When NbCrSr2O6 in C2/m (at 6 GPa) is calculated with r2SCAN (remark: not the ground state), the net spin moment is 0.3 μB per atom. When OsNO2F6 in Cmmm (at 6 GPa) is calculated with r2SCAN, the net spin moment is 0.3 μB per atom. In the lab, unstrained FeNi3 (Cu3Au type, Pm-3m) shows a saturation moment per atom of 1.2 μB (ordered, approximate). We ran optB88-vdW on L12 FeNi3 in Pm-3m (+1.2% biaxial strain in the (001) plane) and found that its net spin moment is 1.2 μB per atom. When NiCuBa2O4 in C2/m is calculated with PBEsol, the net spin moment is 0.1 μB per atom. We ran optB86b-vdW+U+SOC on ErSF in P4/nmm (remark: not the ground state) and found that its net spin moment is 1.0 μB per atom. When AuTi3N in Pm-3m (+3% biaxial strain in the (001) plane, other dimensions held) is calculated with r2SCAN+D3(BJ)-ATM, the net spin moment is 0.2 μB per atom. When Co2Ru3Nb in P-6m2 is calculated with r2SCAN+rVV10, the net spin moment is 0.6 μB per atom. We ran LDA on Ni3Fe3SbAs2 in P-62m (remark: not the ground state) and found that its net spin moment is 0.8 μB per atom.